ScPb2NbO6 (Amm2) was studied in SevenNet-0 (machine-learned potential), where its mean atomic volume equals 15 Å3/atom.
Within HSE06@PBE, a sheet of Bi3SbTe6 (Pm) (1 layer) is found to have a calculated Eg of 1.3 eV.
Al2 Pd3 (I4/mmm) was studied in PET-OMat-S (machine-learned potential), where its mean atomic volume equals 15 Å3/atom.
Within PBE, a N_O center (site 5 of 6) in La3 O6 Y1 (Cm) (8.33% N-doped) is found to have a total spin magnetic moment of the cell of 1 μ_B and a highest spin magnetic moment among all atomic sites of 0.238 μ_B.
Within PBE, Cd2Sn3O8 (C2/m) is found to have a mean atomic volume of 14 Å3/atom.
Within PBEsol, Ge1 O8 Si2 Sn1 (Immm) (remark: doubtful: two programs disagree under PBEsol) is found to have a compression modulus of 248 GPa.
Within HSE06, Br4 Mn1 Zn1 (P2/m) is found to have a calculated Eg of 3.7 eV.
The (11-20) surface of In3GaAlSb5 (R3m) (9.0 Å film) was studied in r2SCAN, where its CBM depth below vacuum equals 3.8 eV.
Within SevenNet-0 (machine-learned potential), a (100) slab of ordered AlP0.8As0.2 (I-4) (4.4-Å-thick slab) is found to have a γ_surf of 1.0 J m-2.
Within PBE+D3, Al1 Ga1 P1 Sb1 (I212121) is found to have a calculated largest spacing between adjacent energy levels near the Fermi level of 0.447 eV and a calculated electronic gap between occupied and empty levels of 0.447 eV.
Al1 Ga2 In1 Sb4 (Cm) was studied in r2SCAN, where its calculated Eg equals 0.5 eV.
Within PBE, the (11-20) surface of ilmenite-type ZnGeO3 (R-3) (10.1 Å film) is found to have a γ_surf of 1.1 J m-2.
NbW2CN2 (P-6m2) was studied in PBE (remark: doubtful), where its near-Fermi-level density of states (DOS, window half-width ≈ 0.4 eV) equals 0.273 states/eV per atom.
H1 I1 Na1 Rb1 (P4mm) was studied in PBE, where its mean atomic volume equals 35 Å3/atom.
A P_Cd^{0} center (3-fold site) in Cd4 K1 P3 (R-3m) (-3% biaxial strain in the (0001) plane, 32-atom supercell) was studied in PBE (remark: doubtful: the moment doesn't fit the electron count, so bands are partly filled on this k-mesh), where its total spin magnetic moment of the cell equals 0.634 μ_B and its highest spin magnetic moment among all atomic sites equals 0.093 μ_B.
Ag2 Co1 Cu1 (C2/m) was studied in PBEsol, where its mean atomic volume equals 14 Å3/atom.
A neutral Ni-on-Co antisite in CoNiCu4 (R-3m) (24-atom cell) was studied in PBEsol, where its average outward displacement of the defect's nearest neighbors equals -0.003 Å and its maximum host-atom displacement Δr_max equals 0.005 Å.
Within PBEsol, C49 hafnium digermanide is found to have a heat of formation of -0.6 eV atom⁻¹.
A P_Se center in Cd4 S1 Se2 Te1 (Pmm2) (12.5% P-doped) was studied in r2SCAN, where its a equals 4.329 Å, its cell parameter along the b axis equals 8.745 Å, its unit-cell parameter c equals 6.161 Å, its average of the 4 shortest interatomic distances from the doping site equals 2.502 Å and its lattice volume change on a per-atom basis equals -0.901 %.
Within vdW-DF, a neutral Ge vacancy in W3Ge2Si4 (Fmm2) (27-atom cell, from the pure elements) (remark: doubtful: it includes the strain energy of another functional's geometry) is found to have a defect formation energy of 0.8 eV.
Within PET-OMat-S (machine-learned potential), MnFeNi6 (Fm-3m) is found to have a heat of formation of -0.1 eV atom⁻¹.
Al1 As1 Ga3 P3 (Cm) was studied in PBE, where its closest atom–atom distance equals 2.369 Å.
Within PBEsol, a (11-20) slab of Al1 C1 Nb1 Ti1 (P-6m2) (4.6-Å-thick slab) is found to have a mean NN distance of 2.220 Å, a geometric slab thickness excluding atomic radii of 2.964 Å and a closest atom–atom distance of 2.004 Å.
The (11-20) surface of MgZrN2 (R-3m) (8.0 Å film) was studied in r²SCAN+rVV10, where its CBM depth below vacuum equals 2.8 eV.